Simulation summary

the gas-phase reaction Zr(nPr)4 → ZrH(nPr)3 + propene by CCSD(T)//ωB97M-V (remark: not checked against measurements; the saddle lies below the separated products) => one-step enthalpic barrier at 298 K 87.4 kJ/mol
ZnInGaO4 (space group R3m), B on In's site, ordered model, neutral, B relaxed off the site, like an interstitial beside a vacancy, averaged over directions by r²SCAN + T-matrix and Boltzmann transport (remark: this method missed its lab check; the real, disordered material conducts heat much less well) => concentration of defects at which the phonon thermal conductivity at 300 K falls by 10% 2e+19 cm^-3, concentration of defects at which the phonon thermal conductivity at 300 K falls by 50% 3.2e+20 cm^-3
a-HfO₂ functionalized with OH at 6.7 groups/nm², Hf atom (bonded to 4 Br, and to 2 O of the surface) of intact adsorbed HfBr4, coverage 0.84 per nm² by r²SCAN ΔSCF on r²SCAN+rVV10 geometries (remark: its lab check passed, but had no case like this; one small patch, and a learned potential made the glass; its calibration, in a metal, may not carry over; less sure for a transition metal in a compound) => Hf 4f7/2 core ionization energy (relative to the vacuum level of the surface with no adsorbate, calibrated using one experimental peak) 21.62 eV
elementary step MoO(NH₃)(OH)* → MoO(H₂O)(NH₂)* on β-Mo₂N(001) with Mo/N termination by harmonic transition-state theory on rev-vdW-DF2 (remark: this method missed its lab check on barriers; only an estimate, as no saddle converged) => log10(kf/s⁻¹) at 200 °C -0.7, log10(kf/s⁻¹) at 300 °C 1.6, log10(kf/s⁻¹) at 400 °C 3.2, log₁₀ of the backward rate constant kb (s⁻¹) at 300 °C 5.7
Li_Ta in a-Ru₅₀Ta₅₀, mean over sites by PBEsol on r²SCAN geometries (remark: not checked against measurements; a learned potential made the glass; only 2 sites gave a value) => energy of substitution with Li and Ta chemical potentials taken from the bulk elements 1.16 eV
gas-phase reaction GaBr3(NCMe) → GaBr3 + MeCN, NCMe: acetonitrile by r²SCAN-D4//PBE0-D3(BJ) (remark: this method missed its lab check) => bond strength as the dissociation enthalpy at T = 298 K 78.5 kJ/mol
uncovered amorphous Al₂O₃ surface, top Al atom (originally bonded to 3 O) carrying 2 acac (the surface has 2 H on its O atoms), 1.11 nm² cell by r²SCAN+rVV10 (remark: a state may be metastable; one patch of a glass that a learned potential made) => Bader charge q of the aluminum atom 2.62 e, total Bader charge on the ligands -1.77 e, displacement of the Al atom toward the vacuum 0.83 Å, bond length from the Al atom to its nearest bonded surface atom 1.83 Å, Nb(Al–surface), remaining 3
aqueous cleavage of the Si-Si bond of SiH2(OH)-SiH2CH3 (a cluster model of carbon-doped silicon) by water, 3 further explicit waters, in pure water, direct path with no adduct by LC-ωPBE-D3(BJ)/SMD//B3LYP-D4 (remark: this method missed its lab check; the change with temperature is unreliable) => common logarithm of the transition-state theory (TST) rate per bond per second in pure water at 80 °C -10.0, common logarithm of the transition-state theory (TST) rate per bond per second in pure water at 160 °C -7.2
the gas-phase dissociation CHF2CHF → CHF=CHF + F, parent molecule: 1,2,2-trifluoroethyl radical by PBE0-D3(BJ)//ωB97X-D3(BJ) (remark: not checked against measurements) => D_0 2.50 eV
sinoite (Si₂N₂O), B–vacancy complex (BSi–VN), charge -1, spin 1/2, about C1 symmetry, nucleus: Si with 1 O at 1.68 Å, 2 N at 1.81 to 1.83 Å and 1 Si at 2.48 Å, 2.92 Å from the atom with the most spin by PBEsol on HSE06 geometries (remark: this charge is never the stable one) => net spin within the atom's Voronoi cell 0.229 electrons
anatase-phase TiO₂ with 2 Al substituted for Ti and 1 O atom removed in a cell of 8 formula units, lowest arrangement found, (101) film at 0% biaxial strain, space group P-1, the ideal anatase cell's axes, single domain at 0 K and fixed strain by r²SCAN+rVV10 with PBEsol's Born charges and ε∞ (remark: this method missed its lab check; the anatase cell is partly reconstructed; for one orientation of the dopants) => lowest principal value of the static dielectric constant κ 14.2, middle principal value of the diagonalised static permittivity tensor 18.6, largest eigenvalue of the static dielectric tensor 22.5
gas-phase dissociative ionization e⁻ + Zr(NEtMe)3 → Zr(NEtMe)2 + NEtMe⁺ (rearranged) + 2 e⁻ by PBE0-D3(BJ)//ωB97X-D3(BJ) (remark: not checked against measurements; a ground state's spin is unsure) => reaction threshold energy from thermochemistry at 0 K 9.02 eV
an isolated pair of neutral Sc and Ru atoms, lowest electronic state found, positive if the Ru end is positive by scalar-relativistic r²SCAN => dipole moment with the atoms 1.2 Å apart -3.70 D, dipole moment with the atoms 1.3 Å apart -3.98 D, dipole moment with the atoms 1.4 Å apart -3.71 D, dipole moment with the atoms 1.5 Å apart -3.20 D, dipole moment with the atoms 1.6 Å apart -2.71 D, dipole moment with the atoms 1.8 Å apart -2.11 D
acetylacetonate-loss step Al(C5H7O2)Cl₂* → AlCl₂* + C5H7O2* on Al₃Sc(111) (mixed Al/Sc termination), acac: acetylacetonate by rev-vdW-DF2 (remark: this method missed its lab check) => forward activation barrier from the adsorbed reactant 0.69 eV, saddle-point energy with respect to the gaseous reactant -1.20 eV
dissociative attachment of a free electron to RuF₂Cl (gas phase, products RuF₂⁻ and Cl) by ωB97M-V//ωB97X-D3(BJ) (remark: not checked against measurements) => reaction threshold energy from thermochemistry at 0 K 0.41 eV
Si (space group Fd-3m), Bi on Si's site at the intrinsic stacking fault on (111), charge 0, with its carrier, as in a heavily doped crystal, relative to its site in the bulk by r²SCAN (VASP) (remark: not checked against measurements) => site energy ΔE in a hexagonal (ABA) stacking environment, 0.4 Å from the central plane of the planar defect -0.114 eV, site energy ΔE in a hexagonal (ABA) stacking environment, 2.8 Å from the central plane of the planar defect -0.026 eV, E_seg (cubic stacking, 3.6 Å from the fault midplane) -0.041 eV, E_seg (cubic stacking, 5.9 Å from the fault midplane) 0.023 eV, E_seg (cubic stacking, 9.8 Å from the fault midplane) -0.002 eV
am-Ga₂O₃, O atom (bonded to 3 Ga; 2.67 Å from the defect) at an O vacancy holding one H (charge -1; as H on metal; the missing O was bonded to 3 Ga; nearest metals Ga at 1.5 Å, Ga at 1.7 Å, Ga at 2.2 Å, Ga at 2.9 Å and Ga at 3.4 Å) by r2SCAN (remark: not checked against measurements; a learned potential made the glass; metals trap two of the electrons, and in HSE06 such forms are almost never as stable as charge +1; includes a lasting rearrangement of the glass; without the cell's charged background, about 0.2 eV higher per unit of positive charge; with the core hole its sign may differ) => initial-state ΔBE(O 1s) vs. the O mean in the defect-free film 0.09 eV, O 1s binding energy shift in the initial-state approximation, relative to the same atom without the defect 0.19 eV
a-Ga-Zn-O (cation ratio Ga:Zn = 1:5), Zn atom (bonded to 4 O; 3.95 Å from the defect) at interstitial H (charge -1; as a hydroxyl; nearest metals Ga at 2.4 Å, Zn at 2.5 Å, Zn at 2.5 Å, Zn at 2.6 Å and Zn at 3.0 Å) by LAK on r²SCAN geometries (remark: such values missed their lab check; a learned potential made the glass; it may ionize in a larger cell; metals trap two of the electrons, and in HSE06 such forms are almost never as stable as charge +1; includes a lasting rearrangement of the glass) => ⁶⁷Zn quadrupolar coupling constant C_Q -9.5 MHz
ZnO (hexagonal, P63mc) with 6.25% H occupancy on the O site (2.6×10²¹ cm⁻³), periodic array of neutral dopants, at the undoped r2SCAN lattice, site symmetry 3m, no spin-orbit coupling by TASK on r²SCAN geometries (remark: the same calculation in HSE06 missed its lab check; another form is close in energy, and other methods may prefer it; the mass is rough, as the band is strongly mixed) => electron effective mass from the plasma frequency 1.19 m0, bare plasma energy 1.75 eV
4H-SiC (space group P6₃mc), P–vacancy complex (PSi–VSi), 4H polytype, charge -1, spin 1, on the hexagonal site of Si and the quasi-cubic site of Si, about Cs symmetry, nucleus: Si with 4 C at 1.83 to 1.92 Å, 1.83 Å from the atom with the most spin, mean of 2 alike by r²SCAN on HSE06 geometries => net spin within the atom's Voronoi cell 0.014 electrons
antipolar orthorhombic (Pbca) Hf0.5Zr0.5O2 with Ca on 3.12% of the cation sites and compensating vacancies on 1.56% of the O sites, stress-free, one quasi-random Zr16Hf15CaO63 cell by r²SCAN+rVV10 => average volume per cation 33.48 Å3
amorphous phase of In-Ga-Zn-O with 5:1:3 cation stoichiometry, Ga atom (bonded to 4 O; 3.30 Å from the defect) at interstitial H (charge -1; as a hydroxyl; nearest metals Zn at 2.4 Å, In at 2.5 Å, In at 2.6 Å, In at 2.9 Å and In at 3.1 Å) by LAK on r²SCAN geometries (remark: such values missed their lab check; a learned potential made the glass; it may ionize in a larger cell; metals trap two of the electrons, and in HSE06 such forms are almost never as stable as charge +1; includes a lasting rearrangement of the glass; the sign means little, as η is near 1) => ⁷¹Ga C_Q 15.5 MHz
aqueous reaction with reactants HBr and InCl₂(SbH₂)(H₂O) and products InBrCl₂(H₂O) and SbH₃, undissociated molecules at 1 mol/L in pure water, no explicit solvent by PBE0-D3(BJ)/SMD//B3LYP-D4 (remark: checked against only a few measurements) => reaction free energy at 25 °C -21.3 kJ/mol
α-cristobalite SiO₂(101) with 4.9 ≡Si-OH per nm² (one OH per surface Si bearing it), etch step (*NH)(*O)2SiF + HF(g) + HF(g) → (*O)2SiF2···*NH2 + HF(g) (HF adding across the Si-N back bond, with a second HF as the proton's relay; NH in place of one of the site's O neighbours), 1.63 nm² cell by ωB97M-V//r²SCAN+rVV10 with a CCSD(T) cluster correction (remark: not checked against measurements; a better way to the gas may need less) => energy to desorb the gaseous product 0.44 eV
AlCl₃* on rutile TiO₂(110) fluorinated with 5.2 on-top and 5.2 bridging F per nm², coverage 0.87 per nm², intact by HSE06-D3//r²SCAN+rVV10 (remark: not checked against measurements; the gap nearly closes, so it's sensitive to the cell and method; depends on the slab's thickness; counts from the monomer, though the vapour can be largely dimers; the surface is metastable, as it has a lower form) => adsorption energy, negative when adsorption is favourable -1.24 eV
hydroxylated m-ZrO₂(-111) with 4.5 bridging OH/nm², Mo(C6H6)2 adsorbed, 1.33 nm² cell by transition-state theory on r²SCAN+rVV10 (remark: not checked against measurements; a structure isn't fully relaxed) => Arrhenius activation energy of molecular desorption at 250 °C 0.81 eV, log10 of the prefactor of molecular desorption in s⁻¹ at 250 °C 16.4, log10 of the first-order rate constant for molecular desorption in s⁻¹ at 150 °C 6.8, log10 of the first-order rate constant for molecular desorption in s⁻¹ at 250 °C 8.6, log10 of the first-order rate constant for molecular desorption in s⁻¹ at 350 °C 9.9, log10 of the first-order rate constant for molecular desorption in s⁻¹ at 450 °C 10.7
cubic GaAs (gallium arsenide) (space group F-43m), PKA on the As sublattice, bonded to 4 Ga, 144-atom cell at 0 K, kicked about 3° off [110], 33° from pointing at a bonded neighbour, on a line that passes 0.2 Å from the As atom 4.0 Å ahead by r²SCAN molecular dynamics (remark: not checked against measurements; from the kinematics of one head-on collision with a free atom) => kinematic threshold energy Eth of incident Xe ions for any lasting lattice damage 28.1 eV, minimum electron kinetic energy to reach the recoil threshold for any residual lattice damage 570 keV
N dangling bond (backed by two Si) with added H near the interface of nitrided SiO2 on Si0.75Ge0.25(110) strained to Si, 0.2 Å into the Si0.75Ge0.25 from interface 2 by HSE06 (remark: one site in one model; the defect moves or rebonds away from this site; a lower structure may be missing; this method missed its lab check) => energy required to remove the H atom to a free neutral atom at fixed defect charge 0 3.44 eV, binding energy with respect to free atomic hydrogen (positive if favorable) for a Fermi level at the Si₀.₇₅Ge₀.₂₅ valence band edge 3.08 eV, energy released on binding a free H atom with the Fermi level in the middle of the Si₀.₇₅Ge₀.₂₅ band gap 3.44 eV, energy cost of removing the bound H as a free atom with EF at the conduction band edge of Si₀.₇₅Ge₀.₂₅ 3.44 eV
N_Te point defect in suspended monolayer GaTe by HSE06 (remark: such sites, shapes and spins missed their lab check) => total spin magnetization for charge state +1 0.0 Bohr magnetons, nearest-neighbor N–Ga distance in charge state +1 1.91 Å, net Bader charge of N in the +1 charge state -1.46 e, total spin magnetization for charge state 0 1 Bohr magnetons, nearest-neighbor N–Ga distance in charge state 0 1.93 Å, net Bader charge of N in the 0 charge state -1.42 e
polar orthorhombic (Pca21) ZrO2 with Y on 12.5% of the cation sites and Mo on 6.25% of the cation sites, stress-free, one quasi-random Zr26Y4Mo2O64 cell, single domain, axis 1 the long one and 3 along the polarization as counted from fluorite by PBEsol (remark: not checked against measurements) => C44 74 GPa, C55 66 GPa, C66 99 GPa
SrTiO₃ (perovskite, 4 f.u. cell, 1 Zr in place of Ti), (110) film at 0% biaxial strain, space group P1, pseudocubic axes a ≤ b by LDA (remark: the same calculation in r2SCAN+rVV10 missed its lab check; for one orientation of the dopants; the cell is polar, so this may be a frozen ferroelectric's response; r2SCAN+rVV10 missed a lab check of how strain shifts anatase's soft mode; omits the quantum motion that keeps real SrTiO3 non-polar) => soft-mode frequency along the a axis 113 1/cm, frequency of the soft mode polarized along b 35 1/cm, polar soft-mode frequency ωSM along c 148 1/cm, fractional soft-mode contribution to ε_ion along a 0.11, soft-mode fraction of the ionic dielectric tensor component ε_ion,bb 0.20, soft-mode share of the c-axis lattice permittivity 0.11
F in place of one N atom 2.4 Å below the N-terminated ε-TaN(10-11) surface by RPBE on rescaled rev-vdW-DF2 geometries (remark: the same calculation in rev-vdW-DF2 missed its lab check on pure metals; magnetic, but relaxed without spin; metastable, as the impurity lies over 1 eV lower away from the site) => substitution energy (F taken from gaseous HF minus ½ H2, N returned to gaseous NH3 minus 3/2 H2) 3.28 eV, energy of the impurity at this site relative to the same kind of site 4.8 Å deep (negative means more stable here) -0.27 eV